A (10-10) slab of cesium lead chloride Cs₂PbCl₆ in P-3m1 (thickness t = 18.9 Å) was studied in LDA (remark: doubtful: it includes the strain energy of another functional's geometry), where its surface energy equals 0.17 J/m².